GGA-PBEsol gives tetragonal Rb2MgF2I2 [I4/mmm] a formation energy of -2.21 eV per atom.